compound; space group; system; theory; remark; result
Heusler FeCo2Ge; Fm-3m; Pb substituting for Co, 1 in 16; MS-B86bl; -; "DOS within ~0.4 eV of EF 0.661 states/eV per atom; spin polarization near the Fermi level -52.39 %; total magnetization of the cell 47.11 μB; largest atomic spin magnetic moment 3.076 μB"
RhLaSi2; P2_1/m, #11; -; r2SCAN; -; DOS within ~0.4 eV of EF 0.549 states/eV per atom
Zr2HfNaO6; Cm, #8; -; r2SCAN; -; DOS within ~0.4 eV of EF 0.311 states/eV per atom
Co2HfSi2; Fmmm; -; r2SCAN; -; DOS within ~0.4 eV of EF 0.476 states/eV per atom
W2Sn2S7Se; Cm; neutral S vacancy (site 5 of 5), 36-atom cell; PBEsol; -; DOS within ~0.4 eV of EF 0.318 states/eV per atom
AsP3; R3m; -; LDA; -; DOS within ~0.4 eV of EF 0.202 states/eV per atom
Al11PdLa; P-1, #2; neutral interstitial oxygen atom, 26-atom cell; LDA; -; DOS within ~0.4 eV of EF 0.390 states/eV per atom
Co5Fe4; I4/mmm, #139; substitutional ruthenium on the iron site, 1 in 12; r2SCAN; -; "DOS within ~0.4 eV of EF 0.588 states/eV per atom; spin polarization near the Fermi level -52.75 %; total magnetization of the cell 61.46 μB; largest atomic spin magnetic moment 3.013 μB"
W3NbS6Se2; P3m1, #156; neutral vacant tungsten site (site 3 of 3), 48-atom cell; HSE06+D3(BJ); -; DOS within ~0.4 eV of EF 0.290 states/eV per atom
ScAgSn; P63mc; Cd substituting for Sn, 1 in 12; WC; -; DOS within ~0.4 eV of EF 0.361 states/eV per atom
NbTi4N5; Fmmm, #69; -; r2SCAN; -; DOS within ~0.4 eV of EF 0.430 states/eV per atom
Al3Ni2Ru2Ti; Cm, #8; substitutional scandium on the titanium site, 1 in 4; HSE06; -; DOS within ~0.4 eV of EF 0.303 states/eV per atom
Fe3O4; Fd-3m, #227; substitutional zirconium on the iron site (4-fold site), 4.17% Zr; r2SCAN; doubtful; "DOS within ~0.4 eV of EF 0.496 states/eV per atom; spin polarization near the Fermi level -99.97 %; total magnetization of the cell 106 μB; largest atomic spin magnetic moment 3.938 μB"
Ti6NO2; P-31m; neutral O interstitial, 27-atom cell; r2SCAN; -; DOS within ~0.4 eV of EF 0.569 states/eV per atom
Cd7YSe8; Fmm2, #42; close pair; HSE12s; -; DOS within ~0.4 eV of EF 0.137 states/eV per atom
Tl3La5; C2/c, #15; -; LDA; -; DOS within ~0.4 eV of EF 1.131 states/eV per atom